1. O-vacancy defect in low-density a-InGaZnO4 (5.24 g cm⁻³), averaged across sites: HSE06 (relaxed in HSE06) + transition-state theory with r²SCAN prefactors (remark: a learned potential made the glass; not checked against measurements) log10 of the vacancy hop rate (s⁻¹), lowest-barrier hop, charge state +2, 100 °C 3.6, log10 of the vacancy hop rate (s⁻¹), lowest-barrier hop, charge state +2, 250 °C 6.3, log10 of the vacancy hop rate (s⁻¹), lowest-barrier hop, charge state +2, 400 °C 7.8
2. an O vacancy holding two H in amorphous In-Zn oxide (In:Zn = 1:2), mean over sites: HSE06 + transition-state theory with r²SCAN prefactors (remark: a learned potential made the glass; not checked against measurements) log10 hopping rate [s⁻¹], easiest (lowest-Ea) H hop among metals, charge 0, 100 °C 5.9, log10 hopping rate [s⁻¹], easiest (lowest-Ea) H hop among metals, charge 0, 250 °C 8.0, log10 hopping rate [s⁻¹], easiest (lowest-Ea) H hop among metals, charge 0, 400 °C 9.2
3. H_i defect in amorphous In-Ga oxide, cation ratio In:Ga = 3:1, averaged across sites: HISS + transition-state theory with r²SCAN prefactors (remark: a learned potential made the glass; not checked against measurements) lg(k/s⁻¹) of the lowest-barrier H⁺ hop to a different O at 100 °C, charge state +1 5.6, lg(k/s⁻¹) of the lowest-barrier H⁺ hop to a different O at 250 °C, charge state +1 7.3, lg(k/s⁻¹) of the lowest-barrier H⁺ hop to a different O at 400 °C, charge state +1 8.6
4. V_O in amorphous In-Ga-Zn-O (In:Ga:Zn = 1:1:4 at. ratio), averaged across sites: HSE06 (relaxed in HSE06) + transition-state theory with r²SCAN prefactors (remark: a learned potential made the glass; not checked against measurements) log10 of the vacancy hop rate (s⁻¹), lowest-barrier hop, charge state +2, 100 °C 4.7, log10 of the vacancy hop rate (s⁻¹), lowest-barrier hop, charge state +2, 250 °C 7.1, log10 of the vacancy hop rate (s⁻¹), lowest-barrier hop, charge state +2, 400 °C 8.5
5. interstitial H2 in amorphous In-Zn-O (In:Zn = 2:1), averaged over sites neighbouring voids: DD-PBE0 + transition-state theory with r²SCAN prefactors (remark: a learned potential made the glass; not checked against measurements; only 4 of 8 sites gave a value) log10 hop frequency per second over the lowest barrier taking H2 to one H bonded to a metal plus a hydroxyl, charge 0, 100 °C 5.6, log10 hop frequency per second over the lowest barrier taking H2 to one H bonded to a metal plus a hydroxyl, charge 0, 250 °C 7.4, log10 hop frequency per second over the lowest barrier taking H2 to one H bonded to a metal plus a hydroxyl, charge 0, 400 °C 8.4
6. an O vacancy in amorphous Ga-Zn oxide (Ga:Zn = 2:1), mean over sites: DD-PBE0 + transition-state theory with r²SCAN prefactors (remark: a learned potential made the glass; not checked against measurements) log10 of the vacancy hop rate (s⁻¹), lowest-barrier hop, charge state +2, 100 °C 1.9, log10 of the vacancy hop rate (s⁻¹), lowest-barrier hop, charge state +2, 250 °C 5.1, log10 of the vacancy hop rate (s⁻¹), lowest-barrier hop, charge state +2, 400 °C 6.9
7. V_O+H complex in a-InZnO with In:Zn = 1:1, averaged across sites: DD-PBE0 + transition-state theory with r²SCAN prefactors (remark: a learned potential made the glass; not checked against measurements; in r2SCAN it would probably ionise first at some sites) log10 rate constant (s⁻¹) at 100 °C for transfer of H from metal to oxygen forming OH, lowest-barrier path, charge state +1 -2.6, log10 rate constant (s⁻¹) at 250 °C for transfer of H from metal to oxygen forming OH, lowest-barrier path, charge state +1 1.9, log10 rate constant (s⁻¹) at 400 °C for transfer of H from metal to oxygen forming OH, lowest-barrier path, charge state +1 4.4
8. an O vacancy holding two H in amorphous In-Zn oxide (In:Zn = 1:3), mean over sites: DD-PBE0 + transition-state theory with r²SCAN prefactors (remark: a learned potential made the glass; not checked against measurements) log10 hopping rate [s⁻¹], easiest (lowest-Ea) H hop among metals, charge 0, 100 °C 4.3, log10 hopping rate [s⁻¹], easiest (lowest-Ea) H hop among metals, charge 0, 250 °C 6.9, log10 hopping rate [s⁻¹], easiest (lowest-Ea) H hop among metals, charge 0, 400 °C 8.3
9. H_i in a-In-Ga-Zn-O (In:Ga:Zn = 1:3:2), averaged across sites: HISS + transition-state theory with r²SCAN prefactors (remark: a learned potential made the glass; not checked against measurements) lg(k/s⁻¹) of the lowest-barrier H⁺ hop to a different O at 100 °C, charge state +1 4.0, lg(k/s⁻¹) of the lowest-barrier H⁺ hop to a different O at 250 °C, charge state +1 6.5, lg(k/s⁻¹) of the lowest-barrier H⁺ hop to a different O at 400 °C, charge state +1 7.9
10. O vacancy with two H inside, in amorphous InGaZnO (cation ratio In:Ga:Zn = 1:3:6), averaged across sites: DD-PBE0 + transition-state theory with r²SCAN prefactors (remark: a learned potential made the glass; not checked against measurements) log10 hopping rate [s⁻¹], easiest (lowest-Ea) H hop among metals, charge 0, 100 °C 2.5, log10 hopping rate [s⁻¹], easiest (lowest-Ea) H hop among metals, charge 0, 250 °C 5.5, log10 hopping rate [s⁻¹], easiest (lowest-Ea) H hop among metals, charge 0, 400 °C 7.2
11. V_O containing one H in amorphous In_2Ga_1Zn_2O_x, averaged across sites: DD-PBE0 + transition-state theory with r²SCAN prefactors (remark: a learned potential made the glass; not checked against measurements) log10 hopping rate [s⁻¹], easiest (lowest-Ea) H hop among metals, charge +1, 100 °C -10.4, log10 hopping rate [s⁻¹], easiest (lowest-Ea) H hop among metals, charge +1, 250 °C -3.6, log10 hopping rate [s⁻¹], easiest (lowest-Ea) H hop among metals, charge +1, 400 °C 0.1
12. oxygen vacancy in amorphous Ga–Zn–O (Ga:Zn = 1:1), averaged across sites: HISS + transition-state theory with r²SCAN prefactors (remark: a learned potential made the glass; not checked against measurements) log10 of the vacancy hop rate (s⁻¹), lowest-barrier hop, charge state +2, 100 °C 1.9, log10 of the vacancy hop rate (s⁻¹), lowest-barrier hop, charge state +2, 250 °C 5.1, log10 of the vacancy hop rate (s⁻¹), lowest-barrier hop, charge state +2, 400 °C 6.8
13. H2_i molecule in a-In-Ga-Zn-O at an In:Ga:Zn atomic ratio of 4:1:1, averaged over sites neighbouring voids: DD-PBE0 + transition-state theory with r²SCAN prefactors (remark: a learned potential made the glass; not checked against measurements) log10(Γ/s⁻¹) for H2 site-to-site hopping via the lowest barrier, q = 0, T = 100 °C -1.0, log10(Γ/s⁻¹) for H2 site-to-site hopping via the lowest barrier, q = 0, T = 250 °C 2.8, log10(Γ/s⁻¹) for H2 site-to-site hopping via the lowest barrier, q = 0, T = 400 °C 4.9
14. an O vacancy in amorphous Ga2O3, mean over sites: HSE06 + transition-state theory with r²SCAN prefactors (remark: a learned potential made the glass; not checked against measurements) log10 of the vacancy hop rate (s⁻¹), lowest-barrier hop, charge state +2, 100 °C 5.0, log10 of the vacancy hop rate (s⁻¹), lowest-barrier hop, charge state +2, 250 °C 7.3, log10 of the vacancy hop rate (s⁻¹), lowest-barrier hop, charge state +2, 400 °C 8.5
15. an O vacancy holding one H in amorphous Ga-Zn oxide (Ga:Zn = 5:1), mean over sites: DD-PBE0 + transition-state theory with r²SCAN prefactors (remark: a learned potential made the glass; not checked against measurements) log10 rate constant (s⁻¹) at 100 °C for transfer of H from metal to oxygen forming OH, lowest-barrier path, charge state +1 -3.6, log10 rate constant (s⁻¹) at 250 °C for transfer of H from metal to oxygen forming OH, lowest-barrier path, charge state +1 1.1, log10 rate constant (s⁻¹) at 400 °C for transfer of H from metal to oxygen forming OH, lowest-barrier path, charge state +1 3.8
16. V_O filled by two H in amorphous In-Ga-O, In:Ga = 1:2, averaged across sites: HSE06 + transition-state theory with r²SCAN prefactors (remark: a learned potential made the glass; not checked against measurements; a larger cell would probably lower r2SCAN's barrier at some sites) lg of the lowest-barrier 2 metal–H → metal–H + hydroxyl rate in s⁻¹, 0 charge state, 100 °C -3.2, lg of the lowest-barrier 2 metal–H → metal–H + hydroxyl rate in s⁻¹, 0 charge state, 250 °C 1.5, lg of the lowest-barrier 2 metal–H → metal–H + hydroxyl rate in s⁻¹, 0 charge state, 400 °C 4.1